formula	symmetry	case	functional	remark	result
aqueous Si–Si hydrolysis of the silicon model cluster Si(OH)$_{3}$–SiH$_{2}$F	-	3 further explicit waters, in pure water, associative path	LC-ωPBE-D3(BJ)/SMD//B3LYP-D4	this method missed its lab check; the change with temperature is unreliable	per-bond log10 TST rate (rate in s⁻¹) in water alone at T = 80 °C -5.4; per-bond log10 TST rate (rate in s⁻¹) in water alone at T = 160 °C -3.8
h-BN	P6$_{3}$/mmc	point defect Va$_{\mathrm{B}}$, net spin 1 μB at charge -2 and 0 μB at charge -3, in a metastable form at charge -3	HISS	an unsure charge correction; such values missed their lab check	emission linewidth at 0 K for hole capture by the -3 charge state 0.47 eV
the reaction CH3C(C)(CH3)NH2* → CH3C(C)CH3* + NH2* on W(110)	-	-	harmonic transition-state theory on r2SCAN+rVV10//rev-vdW-DF2	the same calculation in rev-vdW-DF2 missed its lab check on barriers	log10 of the forward rate constant in s⁻¹ at 200 °C 5.4; log10 of the forward rate constant in s⁻¹ at 300 °C 6.9; log10 of the forward rate constant in s⁻¹ at 400 °C 7.9; log10 of the reverse reaction rate per site in s⁻¹ at unit coverages and 300 °C 0.2
InAs	F-43m	under a constant hydrostatic pressure of 8 GPa, in shear on (111) along [11-2], other stresses relaxed, stress and strain counted from the hydrostatic state	HSE06 on r2SCAN geometries	not checked against measurements	estimated ideal shear strength (ISS) at the peak strain from r2SCAN 2.80 GPa
the transition state of the gas-phase reaction Al(CH3CH(CH3)O)(CH3)2 + Si(OH)3(Si(OH)3) → Al(CH3CH(CH3)O)(Si(OH)3)(CH3) + Si(OH)3(CH3)	-	singlet path, step 2 of 2; second reactant: a molecular model of an oxygen vacancy, which is an Si-Si bond; surface modeled: silica	ωB97X-D3(BJ)	another of the model's groups binds in the highest saddle, which may lie too low	imaginary-mode wavenumber (magnitude) 107 cm^-1; Al–O bond length for the shorter additional bond between the two reactants 1.99 Å; bond order (Mayer) of the shorter extra aluminum–oxygen bond joining the two reactants 0.46; Al–O bond length for the longer additional bond between the two reactants 2.17 Å; Mayer bond order of the longer additional Al-O bond between the two reactants 0.33; internuclear distance R(Al–Si) of the additional bond between the two reactant fragments 3.03 Å
layered hexagonal (held flat) GaN with Mg on 16.7% of the cation sites and Hf on 16.7% of the cation sites	-	clamped to the wurtzite phase's (0001) plane at 0% biaxial strain, one quasi-random Ga32Mg8Hf8N48 cell	HSE06 on r2SCAN+rVV10 geometries	this method missed its lab check	calculated bandgap energy (counting any defect levels) 2.72 eV
(101) α-cristobalite SiO$_{2}$ bearing 4.9 NH$_{2}$ groups per nm²	-	etch step (*O)3Si(NH2) + HCl(g) → (*O)2SiCl(NH2) + *OH (HCl breaking the Si-O back bond), 1.63 nm² cell	HSE06-D3(BJ)//r2SCAN+rVV10	not checked against measurements; a proton is already shared or passed in the adsorbed state; the surface is metastable, as it has a lower form	pre-reaction adsorption energy (negative = favorable) -0.77 eV
w-AlN	-	Zn$_{\mathrm{Al}}$-Va$_{\mathrm{Al}}$, net spin 3 μB at charge -1 and 2 μB at charge -2	DFT-r2SCAN	the spin is unsure; the pair isn't bound at some charges; such values missed their lab check	relaxation energy in charge state -1, from the equilibrium geometry of charge state -2 0.51 eV; electron–phonon coupling strength (Huang–Rhys factor) in charge state -1, from the geometry of charge state -2 7.3; ħΩ (charge -1, -1/-2 configuration coordinate) 56 meV; relaxation energy in charge state -2, from the equilibrium geometry of charge state -1 0.52 eV; electron–phonon coupling strength (Huang–Rhys factor) in charge state -2, from the geometry of charge state -1 7.0; ħΩ (charge -2, -1/-2 configuration coordinate) 61 meV
baddeleyite (ZrO$_{2}$)	-	point defect Ni$_{\mathrm{Zr}}$, charge -2, spin 1, about C1 symmetry, nucleus: Zr with 7 O at 1.97 to 2.33 Å, 3.8 Å from the atom with the most spin	DD-PBE0 on HSE06 geometries	-	Voronoi spin population of the atom 0.005 electrons
amorphous In-Ga-Zn oxide (In:Ga:Zn = 1:2:1)	-	O atom (neighbours Ga at 1.83 Å (which has 4 O), Ga at 1.90 Å (3 O), In at 2.22 Å (6 O); 3.27 Å from the defect) at an O vacancy holding one H (charge 0; as H on metal; the missing O was bonded to 1 In, 1 Ga and 1 Zn; nearest metals Ga at 1.8 Å, Zn at 2.2 Å, In at 2.5 Å, Zn at 3.2 Å and Ga at 3.2 Å)	LAK on r2SCAN geometries	a learned potential made the glass; this form is never the stable one in HSE06	s-orbital spin population in the atom's PAW sphere 0.010 electrons; p component of the local spin magnetization in the PAW sphere 0.058 electrons
rutile (TiO$_{2}$)	-	point defect Ir$_{\mathrm{Ti}}$, charge +3, spin 1, about D2h symmetry, nucleus: O with 3 Ti at 1.94 to 2.00 Å, 4.56 Å from the atom with the most spin, mean of 8 alike	DFT-HSE06	the ground state is unsure; the sign means little, as η is near 1	quadrupolar coupling constant χ of oxygen-17 -1.42 MHz; EFG asymmetry parameter η 0.96
gaseous AsMe2(OiPr)⁺	-	doublet, cation of: isopropoxydimethylarsine	ωB97X-D3(BJ)	-	ZPE 4.725 eV
Pd$_{2}$Si	P-62m	Mg impurity, rich limits set by the pure elements or spontaneous vacancies, ignoring other compounds	PBEsol on r2SCAN geometries	the same calculation in r2SCAN missed its lab check; this route is in doubt	equilibrium activation energy Q for diffusion via Pd vacancies in the Pd-rich limit, measured from its lowest-energy site 4.97 eV; equilibrium activation energy for diffusion by the Pd vacancy mechanism, relative to its most stable site (Si-rich limit) 2.02 eV
TiAl$_{3}$	I4/mmm	diffusion of interstitial S, at the highest saddle for diffusion within the (001) plane, S next to 5 Al and 2 Ti, host Al displaced off the lattice sites	DFT-r2SCAN	rough, from a coarse k-mesh	relaxation volume 22.4 Å³
amorphous indium gallium zinc oxide with an atomic ratio of In:Ga:Zn = 2:3:1	-	In atom (bonded to 5 O; 3.59 Å from the defect) at interstitial H (charge -1; as H on metal; nearest metals Zn at 1.7 Å, Zn at 2.0 Å, In at 2.4 Å, In at 2.8 Å and Ga at 3.6 Å)	LAK on r2SCAN geometries	such values missed their lab check, which had only other elements; a learned potential made the glass; usually not the lowest form at this charge; includes a lasting rearrangement of the glass	¹¹⁵In quadrupole coupling C_Q (eQV_zz/h) 198 MHz
monoclinic HfO2	P21/c	Ba on Hf's site next to interstitial H, in its lowest form at each charge	DFT-r2SCAN	not checked against measurements	lowest principal value of the force dipole tensor at defect charge q = -1, Fermi level at the top of the valence band (positive when it dilates the crystal) 16.8 eV; middle eigenvalue of the elastic dipole tensor, charge state -1, E$_{F}$ at the valence band maximum (positive for lattice expansion) 30.5 eV; largest principal value of the elastic dipole tensor in charge state -1 with the Fermi level at the VBM (positive for lattice expansion) 35.0 eV
reconstructed F-terminated a-Al$_{2}$O$_{3}$ surface	-	one impact of a neutral 15 eV Ar atom, incident along the normal, aimed at a point 0.1 Å from the middle of the widest gap between the top atoms, on a line that passes 0.39 Å from Al 1.4 Å below the top and 1.55 Å from O 0.9 Å below the top, slab at 0 K	r2SCAN molecular dynamics	one trajectory, not a mean; a learned potential made the glass	final KE of the retained atoms (t = 209 fs) 5.21 eV; final ΔE$_{pot}$ (t = 209 fs) 4.90 eV; energy lost to the surrounding solid (modeled as damping) by the end of the simulation at 209 fs 3.20 eV
hydroxylated β-Ga$_{2}$O$_{3}$(010) at a terminal OH coverage of 5.8 nm⁻² and a bridging OH coverage of 5.8 nm⁻²	-	surface O atom (bonded to H and 2 Ga, and to Zr of the adsorbate; donating an H bond to O; 1.7 Å below the adsorbate-free surface's top heavy atom) beside the adsorbed product of the step O-H* + Zr(NMe2)4 → O-Zr(NMe2)3* + HNMe2, coverage 0.73 per nm²	PBEsol ΔSCF on r2SCAN+rVV10 geometries	its lab check passed, but had no case like this; the product may have lower forms	binding energy E$_{b}$ of the oxygen 1s level with respect to the vacuum level of the surface without adsorbates (calibrated to one measured line) 537.19 eV; O 1s core-level shift with respect to the substrate line 1.42 eV
neutral Re atom interacting with a neutral Tl atom in vacuum	-	lowest electronic state found, classical scattering by the repulsive part of the potential, by centre-of-mass energy	scalar-relativistic CCSD(T)	not checked against measurements; less sure, as one determinant describes the pair poorly	σ$_{m}$ at 100 eV 6.00 Å²; σ$_{m}$ at 300 eV 3.90 Å²
TiAlN$_{2}$	I4$_{1}$/amd	diffusion of interstitial Cl, at rest Cl takes a site of N and pushes that atom out, at the highest saddle for diffusion in three dimensions, Cl next to 2 Al and 2 Ti and 4 N, host N displaced off the lattice sites	DFT-r2SCAN	-	minimum Cl-Al distance 2.02 Å; minimum Cl-Ti distance 2.16 Å; minimum Cl-N distance 2.19 Å; separation between Cl and the nearest non-vacant Al site of the ideal lattice 1.35 Å; Cl displacement from the center of the nearest N vacancy 1.4 Å; chlorine hopping distance 1.65 Å
ordered Ga$_{0.5}$Al$_{0.5}$Sb	P-4m2	point defect Pt$_{\mathrm{Al}}$, an ordered alloy	DD-RSH-CAM	a further charge may be stable	most positive stable charge 0.00 e
near-interfacial V_O defect with one N atom added, a-HfO$_{2}$ on a-SiO$_{2}$	-	2.7 Å into the amorphous HfO2 from interface 1	DFT-HSE06	one site in one model; this method missed its lab check	14N isotropic hyperfine interaction at the main spin-bearing atom, charge state 0 20.1 MHz
Re	P6$_{3}$/mmc	Zn impurity	DFT-r2SCAN	this method missed its lab check on differences between solutes	Q$_{vac}$ (equilibrium, from the most stable site) 4.88 eV
gaseous BMe2(SiCl3)	-	name: dimethyl(trichlorosilyl)borane	binary-encounter-Bethe (BEB) theory on Hartree-Fock orbitals with an ωB97M-V threshold	this method missed its lab check	total electron-impact ionization cross section at the peak 19.1 Å²